Calculated properties

Q: What does DFT (r2SCAN) give for a Ga atom (bonded to 4 O; 3.00 Å from the defect) at an O vacancy (charge 0; the missing O was bonded to 2 Ga and 1 Zn; nearest metals Ga at 1.5 Å, Ga at 1.6 Å, Zn at 2.7 Å, Ga at 3.0 Å and Ga at 3.5 Å) in amorphous In-Ga-Zn oxide (In:Ga:Zn = 1:4:1) (remark: not checked against measurements; a learned potential made the glass; with the core hole its sign may differ)?
A: The initial-state Ga 1s binding-energy shift (relative to its element's mean in the defect-free film) is -0.24 eV and the initial-state Ga 1s binding-energy shift (relative to the same atom without the defect) is -0.04 eV.

Q: What does DFT (r2SCAN) give for a Ga atom (bonded to 4 O; 2.94 Å from the defect) at interstitial H (charge -1; as a hydroxyl; nearest metals Zn at 2.3 Å, Ga at 2.4 Å, Zn at 2.9 Å, Ga at 2.9 Å and Ga at 3.1 Å) in a-Ga-Zn-O (cation ratio Ga:Zn = 2:1) (remark: not checked against measurements; a learned potential made the glass; metals trap two of the electrons; includes a lasting rearrangement of the glass; without the cell's charged background, about 0.2 eV higher per unit of positive charge; with the core hole its sign may differ)?
A: The initial-state Ga 1s binding-energy shift (relative to its element's mean in the defect-free film) is 0.12 eV and the initial-state Ga 1s binding-energy shift (relative to the same atom without the defect) is -0.07 eV.